Calculations on MnZn<sub>4</sub>S<sub>5</sub> (P3m1) with PBE yield a highest spin moment of any atom of 4.120 Bohr magnetons.
With SevenNet-0 (machine-learned potential), we obtain for ordered ZnS<sub>0.5</sub>Se<sub>0.5</sub> (R3m) (uniaxially strained by +1.6% along [0001]) a strain-induced change in total energy of 1.587 meV atom⁻¹ and a uniaxial stress (tension positive) of 1.452 GPa.
Calculations on TiHfO4 (F-43m) with HSE06 yield a calculated bandgap energy of 5.6 eV. Experimentally, TiHfO4 (orthorhombic, Pbcn) has an optical gap of 3.42 eV (nanostructure, nanocrystalline sputtered film, allowed indirect transition, optical transmission).
With PBE, we obtain for ordered Ta<sub>0.25</sub>Nb<sub>0.75</sub>Bi (Pmm2) (P = 3 GPa) a calculated bandgap energy of 0.0 eV.